DFT results

With PET-OMat-S (machine-learned potential), we obtain for Pb3AsClBr2 (P4/mmm) an elastic constant C44 of 7.55 GPa, a Poisson's ratio (Hill average) of 0.327, a longitudinal speed of sound in a polycrystal of 2.847 km/s, a transverse speed of sound in a polycrystal of 1.442 km/s and an elastic Debye temperature of 149.0 K. With CHGNet 0.3.0 (machine-learned potential), we obtain for CaSc2FeO6 (R-3) an elastic constant C44 of 27.30 GPa, a Poisson's ratio (Hill average) of 0.287, a longitudinal speed of sound in a polycrystal of 6.288 km/s, a transverse speed of sound in a polycrystal of 3.434 km/s and an elastic Debye temperature of 489.0 K. Calculations on CsKIn2Pb2 (P4mm) with PET-MAD-S 1.6 (machine-learned potential) yield an elastic constant C44 of 3.97 GPa, a Poisson's ratio (Hill average) of 0.304, a longitudinal speed of sound in a polycrystal of 2.125 km/s, a transverse speed of sound in a polycrystal of 1.128 km/s and an elastic Debye temperature of 111.6 K. With PET-OMat-S (machine-learned potential), we obtain for LaPdCuZn (R3m) an elastic constant C44 of 20.92 GPa, a Poisson's ratio (Hill average) of 0.330, a longitudinal speed of sound in a polycrystal of 3.730 km/s, a transverse speed of sound in a polycrystal of 1.879 km/s and an elastic Debye temperature of 229.6 K.